r2SCAN gives the (11-1) surface of Mg5Zn14ScO(OH)20F19 in P1 a γ_surf of 0.6 J/m^2.
r2SCAN+rVV10 gives trigonal Mg9Sb2AsN3 in P-3m1, #164 a mass density of 4.06 g/cc, a decomposition energy (negative if stable) of 6 meV/atom and a cohesive energy per atom of 3.45 eV/atom.